DFT results

formula & space group & method & computed bandgap energy [eV] & experiment \\
\hline
palladium monoselenide & P42/mbc & DFT (r2SCAN) & 0.35 & PdSe (B34, P42/m): band gap = 0.2 eV (polycrystal, thermal gap, n-type) \\